Computed values

Si vacancy near the interface of SiO2 on the polar faces of 4H-SiC (model 4), 6.4 Å deep in 4H-SiC from interface 2, SiO2 on the (000-1) C face, 4-fold C-coordinated site
functional: HSE06
remark: one site in one model; the defect moves or rebonds away from this site; a broken-symmetry spin state; this method missed its lab check
ε_vert(+1 → 0) − E_VBM of 4H-SiC: 2.55 eV
relaxation energy after the vertical transition from charge +1 to 0: 0.56 eV
ε_vert(0 → +1) − E_VBM of 4H-SiC: 1.46 eV
relaxation energy after the vertical transition from charge 0 to +1: 0.53 eV
configuration-coordinate difference ΔQ between the +1 and 0 charge states: 2.1 amu^½ Å